First-principles data

Compound  Space group  Case  Method  Result
Li2RaGeSe4  I-42m  +1.6% biaxial strain in the (001) plane, other dimensions held  PET-MAD-S 1.6 (machine-learned potential)  energy difference ΔE with respect to the unstrained lattice 3.575 meV per atom; average in-plane stress (tensile positive) 1.255 GPa
HfScMg  I4mm  -  HSEsol  electronic DOS in a window of about ±0.2 eV centered on the Fermi energy 0.414 states/eV per atom; average Fermi velocity 4.491 10⁵ m/s
Pt₂LuLa  Amm2  -  PBEsol  electronic DOS in a window of about ±0.2 eV centered on the Fermi energy 0.588 states/eV per atom; average Fermi velocity 4.874 10⁵ m/s; Hill-averaged shear modulus GH 32.84 GPa; polycrystalline Young's modulus (Hill) 89.34 GPa; Poisson's ratio (Voigt–Reuss–Hill average) 0.360; polycrystalline longitudinal sound velocity 3.385 km s⁻¹
ordered GaAs₀.₈₇₅Sb₀.₁₂₅  P-4m2  cell parameters taken from In₈As₇Sb  r²SCANh  theoretical bandgap energy 0.16 eV